Crystal & Case & Method & Remark & Ti 2p3/2 core-level shift with respect to the substrate line [eV] \\
\hline
pristine (101) facet of anatase TiO$_{2}$ & surface Ti atom (bonded to 5 O, and to Cl of the adsorbate; 0.8 Å below the adsorbate-free surface's top heavy atom; one of 2 alike) beside intact adsorbed SiH2Cl2, surface concentration Γ = 0.86 nm⁻² & HSE06 ΔSCF on r2SCAN+rVV10 geometries & its lab check passed, but had no case like this; at best metastable, as a reacted form is lower; less sure for a transition metal in a compound & -0.17 \\
pristine TiN(100) & surface Ti atom (bonded to 5 N, and to N of the adsorbate; 0.2 Å above the adsorbate-free surface's top heavy atom) beside the adsorbed product of the step SiMe3(NHSiMe3) → SiMe3* + NHSiMe3*, surface concentration Γ = 0.86 nm⁻² & PBEsol ΔSCF on r2SCAN+rVV10 geometries & its lab check passed, but had no case like this; the program warned about the relaxation's electronic state; the product may have lower forms & 0.47 \\